Computed values

- perovskite-type LuRh$_3$B: r2SCAN bulk modulus B 204 GPa